DFT results

formula & case & method & result \\
\hline
intermediate in the aqueous cleavage of the Ge-O bond of Ge(OH)3-OSiH3 (a cluster model of SiGe's oxide) by F⁻ & 1 further explicit water, etchant at 1 mol/L, associative path; at this point: adduct & ωB97M-V/SMD//B3LYP-D4 & Ge-O Wiberg bond order (bond to the leaving group) 0.54; intrinsic atomic orbital charge on the central Ge 1.75 e; intrinsic atomic orbital charge on the leaving O -1.00 e; Ge-F Wiberg bond order (new bond) 0.47 \\
1st intermediate of aq. Ge-O cleavage by HF (Ge(OH)$_3$-OGe(OH)$_3$, cluster model for GeO$_2$) & 2 further explicit waters, etchant at 1 mol/L, associative path; at this point: adduct & ωB97M-V/SMD//B3LYP-D4 & Ge-O Wiberg bond order (bond to the leaving group) 0.58; intrinsic atomic orbital charge on the central Ge 1.77 e; intrinsic atomic orbital charge on the leaving O -0.96 e; Ge-F Wiberg bond order (new bond) 0.47 \\
the fifth intermediate in the aqueous cleavage of the Ge-O bond of Ge(OH)F2-OGe(OH)3 (a cluster model of GeO2) by HF2⁻ & 3 further explicit waters, etchant at 1 mol/L, associative path; at this point: adduct & ωB97M-V/SMD//B3LYP-D4 & Ge-O Wiberg bond order (bond to the leaving group) 0.39; intrinsic atomic orbital charge on the central Ge 1.84 e; intrinsic atomic orbital charge on the leaving O -0.79 e \\
the first transition state in the aqueous cleavage of the Ge-O bond of GeH(SiH3)2-OH (a cluster model of SiGe) by HF with H3O⁺ & 3 further explicit waters, etchant at 1 mol/L, its parts already together, associative path; at this point: Ge-F forms and H transfer & ωB97M-V/SMD//B3LYP-D4 & Ge-O Wiberg bond order (bond to the leaving group) 0.44; intrinsic atomic orbital charge on the central Ge 0.45 e; intrinsic atomic orbital charge on the leaving O -0.70 e; Ge-F Wiberg bond order (forming bond) 0.19 \\
the second transition state in the aqueous cleavage of the Ge-O bond of Ge(OH)F2-OSiH3 (a cluster model of SiGe's oxide) by F⁻ & 3 further explicit waters, etchant at 1 mol/L, associative path; at this point: H transfer & ωB97M-V/SMD//B3LYP-D4 & Ge-O Wiberg bond order (bond to the leaving group) 0.67; intrinsic atomic orbital charge on the central Ge 1.82 e; intrinsic atomic orbital charge on the leaving O -0.97 e \\
third intermediate in the aqueous cleavage of the Ge-O bond of GeF3-OSiH3 (a cluster model of SiGe's oxide) by acid hydrolysis with H3O⁺ & 3 further explicit waters, etchant at 1 mol/L, associative path; at this point: adduct & ωB97M-V/SMD//B3LYP-D4 & Ge-O Wiberg bond order (bond to the leaving group) 0.45; intrinsic atomic orbital charge on the central Ge 1.86 e; intrinsic atomic orbital charge on the leaving O -0.81 e \\
intermediate II of the aqueous-phase acid hydrolysis of Ge–O in Ge(OH)$_3$–OGe(OH)$_3$ (GeO$_2$ cluster) with H$_3$O⁺ & 4 further explicit waters, etchant at 1 mol/L, associative path; at this point: adduct & ωB97M-V/SMD//B3LYP-D4 & Ge-O Wiberg bond order (bond to the leaving group) 0.42; intrinsic atomic orbital charge on the central Ge 1.76 e; intrinsic atomic orbital charge on the leaving O -0.79 e \\
third intermediate in the aqueous cleavage of the Ge-O bond of Ge(OH)3-OH by water & 3 further explicit waters, in pure water, associative path; at this point: adduct & ωB97M-V/SMD//B3LYP-D4 & Ge-O Wiberg bond order (bond to the leaving group) 0.29; intrinsic atomic orbital charge on the central Ge 1.74 e; intrinsic atomic orbital charge on the leaving O -0.72 e \\
first TS of Ge-O cleavage (GeO$_2$ cluster model Ge(OH)$_3$-OGe(OH)$_3$, etching species F⁻, aqueous) & 2 further explicit waters, etchant at 1 mol/L, associative path; at this point: Ge-F forms & ωB97M-V/SMD//B3LYP-D4 & Ge-O Wiberg bond order (bond to the leaving group) 0.72; intrinsic atomic orbital charge on the central Ge 1.75 e; intrinsic atomic orbital charge on the leaving O -0.95 e; Ge-F Wiberg bond order (forming bond) 0.17 \\
fourth intermediate in the aqueous cleavage of the Ge-O bond of Ge(OH)F2-OSiH3 (a cluster model of SiGe's oxide) by F⁻ & 3 further explicit waters, etchant at 1 mol/L, associative path; at this point: adduct & ωB97M-V/SMD//B3LYP-D4 & Ge-O Wiberg bond order (bond to the leaving group) 0.33; intrinsic atomic orbital charge on the central Ge 1.79 e; intrinsic atomic orbital charge on the leaving O -0.84 e \\